{"compound": "trigonal Mo2Nb2CN3", "space_group": "P3m1, No. 156", "system": "lattice fixed to that of Mo2Ru2CN3", "method": "DFT-PBE", "mean distance to the nearest neighbour [Å]": 2.191, "mean distance from the Nb site to its 3 nearest neighbours [Å]": 2.208}
{"compound": "rhombohedral Au2AsCl", "space_group": "R3m, No. 160", "system": "lattice fixed to that of Au2PCl", "method": "DFT-PBEsol", "mean distance to the nearest neighbour [Å]": 2.365, "mean distance from the As site to its 4 nearest neighbours [Å]": 2.422}